cesium lithium chloride CsLi2Cl3 in I4/mmm by DFT (PBE) → mass density 2.80 g cm⁻³, decomposition energy ΔEd (compound minus competing phases) 23 meV atom⁻¹, cohesion energy 3.27 eV/atom
YAu2Si2 in I4/mmm by r2SCAN meta-GGA → mass density 9.74 g cm⁻³, cohesion energy 4.66 eV/atom, DOS at the Fermi level 0.23 per eV per atom